We ran PET-MAD-S 1.6 (machine-learned potential) on Li2ThGeSeS3 (Pm) (remark: doubtful: the cell and its end members may not have kept one structure) and found that its mixing enthalpy with respect to P2/m Li$_{2}$ThGeSe$_{4}$ and P2/m Li$_{2}$ThGeS$_{4}$ is 11.23 meV atom⁻¹.